Formula  Space group  System  Functional  Lowest zone-centre optic mode frequency (negative when imaginary) [cm⁻¹]
Nb-Cu-Al compound Nb2CuAl  Pmmm  +2% biaxial strain in the (001) plane  PBEsol  98.45
Al4Sb3P  P-43m  -2% biaxial strain in the (001) plane  PET-OMat-S+D3(BJ) (machine-learned potential)  56.93
MoSn2  P6222  +1.6% biaxial strain in the (0001) plane  PBEsol  81.92
SnSi7  P-43m  +1.5% uniaxial strain along [110]  GFN1-xTB (tight binding)  70.10